Simulation summary

compound	system	method	remark	result
Si(100)-(2×1), with one Br on each dimer atom	one impact of a neutral 25 eV Ar atom, incident along the normal, aimed at a point 0.1 Å from the highest Si atom, on a line that passes 0.77 Å from Br 2.1 Å above the top and 0.10 Å from Si at the top, slab at 0 K, depths below the host's highest atom, negative above it	r²SCAN molecular dynamics	one trajectory, not a mean	instantaneous projectile kinetic energy (t = 1.2 fs) 25.02 eV; instantaneous projectile kinetic energy (t = 7.1 fs) 24.97 eV; instantaneous projectile kinetic energy (t = 13 fs) 24.28 eV; instantaneous projectile kinetic energy (t = 19.2 fs) 19.84 eV; instantaneous projectile kinetic energy (t = 26.9 fs) 6.71 eV; instantaneous projectile kinetic energy (t = 28.7 fs) 5.54 eV
bare monoclinic HfO2(-111)	one impact of a neutral 25 eV H atom, incident along the normal, on a line that passes 0.80 Å from O 1.2 Å below the top and 1.59 Å from Hf 1.2 Å below the top, slab at 0 K, depths below the host's highest atom, negative above it	r²SCAN molecular dynamics	one trajectory, not a mean	instantaneous projectile kinetic energy (t = 0.1 fs) 25.05 eV; instantaneous projectile kinetic energy (t = 1 fs) 25.10 eV; instantaneous projectile kinetic energy (t = 1.9 fs) 25.12 eV; instantaneous projectile kinetic energy (t = 2.9 fs) 24.91 eV; instantaneous projectile kinetic energy (t = 3.8 fs) 23.97 eV; instantaneous projectile kinetic energy (t = 4.7 fs) 21.05 eV
pristine W(100)	one impact of a neutral 8 eV He atom, incidence along the surface normal, impact parameter 0.55 Å with respect to first-layer W and 1.49 Å with respect to W at 1.5 Å depth, surface temperature 0 K, depth counted downward from the top host atom	r²SCAN molecular dynamics	one trajectory, not a mean	instantaneous projectile kinetic energy (t = 0.7 fs) 7.97 eV; instantaneous projectile kinetic energy (t = 4 fs) 7.90 eV; instantaneous projectile kinetic energy (t = 7.3 fs) 7.74 eV; instantaneous projectile kinetic energy (t = 10.7 fs) 6.72 eV; instantaneous projectile kinetic energy (t = 14.4 fs) 1.11 eV; instantaneous projectile kinetic energy (t = 16.5 fs) 4.64 eV
bare Pt(111)	one impact of a neutral 6.8 eV Xe atom, incident at 45° from the normal, on a line that passes 0.92 Å from Pt at the top and 1.05 Å from Pt at the top, slab at 0 K, depths below the host's highest atom, negative above it	r²SCAN molecular dynamics	one trajectory, not a mean	instantaneous projectile kinetic energy (t = 1.3 fs) 6.85 eV; instantaneous projectile kinetic energy (t = 24 fs) 6.89 eV; instantaneous projectile kinetic energy (t = 44.4 fs) 6.92 eV; instantaneous projectile kinetic energy (t = 64.9 fs) 6.83 eV; instantaneous projectile kinetic energy (t = 85.6 fs) 6.44 eV; instantaneous projectile kinetic energy (t = 107.4 fs) 4.83 eV
a-SiO2 with 1.4 free OH/nm²	one impact of a neutral 25 eV Ar atom, incident along the normal, aimed at a point 0.1 Å from the highest Si atom, on a line that passes 1.28 Å from O at the top and 1.96 Å from H 0.1 Å above the top, slab at 0 K, depths below the host's highest atom, negative above it	r²SCAN molecular dynamics	one trajectory, not a mean; a learned potential made the glass	instantaneous projectile kinetic energy (t = 65.8 fs) 3.35 eV; instantaneous projectile kinetic energy (t = 80.8 fs) 3.38 eV; instantaneous projectile kinetic energy (t = 95.8 fs) 3.38 eV